Simulation summary

1. MgAgBi (P4/nmm), Se substituting for Bi, 1 in 8: DFT (PBEsol) N(E) within ~0.4 eV of E$_{F}$ 0.271 states/eV per atom